When Au2Li2Mg6Ba (Amm2) is calculated with DFT-PBEsol, the formation energy is -0.29 eV/atom.

We ran MACE-MPA-0 (machine-learned potential) on GaAu4Eu2Ge3 (P-4m2) and found that its formation energy is -0.55 eV/atom.

When HgK2SiTe4 (P4_2/mcm) (0% unlike-species pairs, P-42m ordering) is calculated with DFT-HSE06, the formation energy is -0.55 eV/atom.

In the lab, GeBi2Te4 (R-3m) shows a formation enthalpy of -114 kJ/mol. We ran DFT (LDA) on GeBi2Te4 (I-4m2) and found that its formation energy is -0.04 eV/atom.